## InGaZnO4 (P2/m), interstitial F, Ga and Zn ordered in rows, charge +2, spin 3/2, about Cs symmetry, nucleus: O with 1 Ga at 1.90 Å and 2 Zn at 2.03 Å, with the most spin
PBEsol on HSE06 geometries results
¹⁷O Fermi contact term: -8.11 MHz
uniaxial hyperfine constant b of the oxygen-17 nucleus (A∥ = a + 2b): -23.0 MHz
nuclear quadrupole coupling constant of ¹⁷O: -5.36 MHz
integrated spin magnetization in the atom's Voronoi volume: 0.442 electrons

## reaction N2* → 2 N* on Co/Si-terminated CoSi(100) precovered with 15.4 Si per nm², 1.17 nm² surface supercell
r²SCAN+rVV10//rev-vdW-DF2 results
remark: the same calculation in rev-vdW-DF2 missed its lab check on clean surfaces' barriers; the surface itself rearranges; the slab's lower magnetic state isn't used; it binds differently on the clean surface
ΔEa,app (covered − clean), with gas-phase reference states: -0.92 eV

## rutile SnO2 (P42/mnm), Al on Sn's site next to a vacancy of O, charge +2, spin 1/2, about Cs symmetry, nucleus: Sn with 6 O at 2.04 to 2.10 Å, 4.91 Å from the atom with the most spin, mean of 2 alike
r²SCAN on HSE06 geometries results
integrated spin magnetization in the atom's Voronoi volume: 0.000 electrons

## single Mo atom on unsupported 1H-phase MoS2 monolayer with one substitutional O at an upper-face S site
rev-vdW-DF2 on r²SCAN+rVV10 geometries results
remark: the same calculation in r2SCAN+rVV10 missed its lab check
binding energy at the most stable site, relative to the free atom (positive = bound): 3.28 eV
penetration transition-state energy vs. free atom: 0.07 eV
energy at the most stable site relative to an adatom on the pristine sheet: -1.57 eV
energy change from an adatom on the pristine sheet to the transition state for crossing the sheet: 1.77 eV

## (101) face of α-cristobalite (SiO2) bearing 4.9 single silanols (≡Si–OH) per square nanometre, reaction O-SiHCl2* + H → O-SiHCl* + HCl (ligand's removal by a hydrogen atom; following O-H* + SiHCl3 → O-SiHCl2* + HCl; the grafted Si is bonded to one O of the surface), 1.63 nm² surface cell
HSE06-D3(BJ)//r²SCAN+rVV10 results
remark: not checked against measurements; no other adsorption site was searched
adsorption energy E_ads of the reactant (negative = exothermic): -0.03 eV

## monoclinic HfO2 (P21/c), S on O's site, on the O site with 3 Hf neighbours at a mean 2.08 Å, net spin 1 μB at charge +3 and 0 μB at charge +2
r2SCAN results
remark: it has rearranged away from the named sites; one charge is never the lowest (negative U); the host also self-traps holes; from an extrapolated curve; such barriers missed their lab check, and real ones can be far lower
Marcus barrier for hole capture in charge state +2: 0.16 eV

## amorphous In-Ga mixed oxide with a molar In-to-Ga ratio of 1:2, In atom (bonded to 6 O; 3.93 Å from the defect) at an O vacancy holding one H (charge +1; as H on metal; the missing O was bonded to 1 In and 2 Ga; nearest metals Ga at 1.9 Å, Ga at 2.0 Å, In at 2.3 Å, In at 3.3 Å and Ga at 3.5 Å)
LAK on r²SCAN geometries results
remark: such values missed their lab check, which had only other elements; a learned potential made the glass; the sign means little, as η is near 1
quadrupole coupling constant C_Q of ¹¹⁵In: -163 MHz

## O vacancy near the interface of SiO2 on the polar faces of 4H-SiC, 4.0 Å into the amorphous SiO2 from interface 1, the Si face (0001) of 4H-SiC against SiO2, site bonded to 2 Si
HISS results
remark: one site in one model; one charge is only metastable; a nearby site is lower; a lower state of another sort isn't counted; the same calculation in HSE06 missed its lab check
E(+2/+1) − EV in terms of the 4H-SiC valence band edge: -0.04 eV

## an isolated pair of neutral Al and Re atoms, lowest electronic state found, classical scattering by the repulsive part of the potential, by centre-of-mass energy
scalar-relativistic CCSD(T) results
remark: not checked against measurements
MTCS at 100 eV: 3.93 Å²

## dimolybdenum nitride (Mo2N) (I41/amd, no. 141), randomly distributed substitutional Al on Mo sites, concentration 18% on the molybdenum sublattice, 12.0 per 100 sites overall, frozen ions, orientationally averaged
r²SCAN + Kubo-Greenwood on PBEsol geometries results
remark: not checked against measurements; the perfect host distorts too; even the perfect host changes shape in PBEsol, so it may not keep this structure
residual electrical resistivity: 142 uOhm cm
residual resistivity per unit defect concentration: 12 μΩ cm per % of sites

## cubic boron arsenide (F-43m, no. 216), Sb-for-B substitution, under the most favourable growth conditions for the dopant, Δμ_Sb = 0 eV and Δμ_B = -0.24 eV relative to the elemental phases
r²SCAN with HSE06 band edges results
remark: not converged with the cell's size; an unsure finite-size correction; not checked against measurements
formation energy in the +2 charge state with the Fermi level at the valence band maximum: 3.43 eV
ΔHf (EF = E_VBM + Eg/2): 5.25 eV

## free-standing (001) slab of antipolar orthorhombic (Pbca) ZrO2 with 4 cation layers, pristine surface, indexed using lattice parameters 10.1, 5.3 and 5.1 Å
LDA on r²SCAN+rVV10 geometries results
remark: not checked against measurements
E_rel of the parent crystal (reference: bulk monoclinic P21/c): 26.4 meV per cation

## gaseous trimethoxy(phenyl)silane (SiPh(OMe)3), Si atom (bonded to 3 O and C), isolated molecule
r²SCAN ΔSCF on r²SCAN+rVV10 geometries results
silicon 2p3/2 ionisation energy referred to the vacuum level and calibrated against one measured line: 107.12 eV
EB(Si 2p3/2) − EB(Si 2p3/2 of Si bonded to 4 H in gas-phase SiH4): 0.02 eV
initial-state contribution to the silicon 2p3/2 chemical shift from silicon with 4 bonded hydrogen neighbours in SiH4 vapour: 0.45 eV
final-state effect on the Si 2p3/2 core-electron binding energy shift from Si bonded to 4 H in gaseous SiH4: -0.43 eV

## P21/c-phase ZrO2 with 12.5% of cation sites La, 6.25% of cation sites Ti and 3.12% of O sites vacant to compensate charge, fully relaxed, single Zr26La4Ti2O62 SQS
LDA results
⟨ε^S⟩, static relative permittivity: 22.7
smallest principal value of εr^S (static): 18.3
intermediate principal static dielectric constant (strain-clamped): 23.5
maximum principal static dielectric constant, strain-clamped: 26.2

## a-Si3N4 surface bearing 4.3 NH2 groups and 4.3 NH groups per nm², dimethylbis(methylcyclopentadienyl)hafnium adsorbed on a full inhibitor layer of acetic acid (bound by AcOH + NH2* → C2H3O2* + NH3; 4.3 per nm²), less one molecule per cell,, 1.16 nm² surface unit cell
optB88-vdW//r²SCAN+rVV10 results
remark: not checked against measurements; crowded by its periodic images; one patch of a glass that a learned potential made; the slab has a lower form
non-dissociative adsorption energy (negative if bound): -1.24 eV

## interstitial La in amorphous AlN, EF = E_CBM − Eg/2
r²SCAN+rVV10 on r²SCAN geometries results
remark: not checked against measurements; a learned potential made the glass
charge state with the lowest formation energy: 1 e